Computed values

Compound  Symmetry  System  Method  Result
Hf22UMgO24N16  Pm, no. 6  gap: own, wavelength: 589, thickness: 500  r2SCAN with independent particles and r2SCANh's gap  variation of the optical absorption onset with polarisation 0.59 eV; α(589 nm) 0.00 per μm; photovoltaic efficiency limit for an absorber thickness of 500 nm 4.0 %; independent-particle electronic dielectric constant 4.87
Ga4Gd12O23  Pm, no. 6  gap: HSE06, wavelength: 589, thickness: 500  r2SCAN with independent particles and HSE06's gap  variation of the optical absorption onset with polarisation 0.02 eV; α(589 nm) 0.00 per μm; photovoltaic efficiency limit for an absorber thickness of 500 nm 0.5 %; independent-particle electronic dielectric constant 4.15; Abbe's number 24.4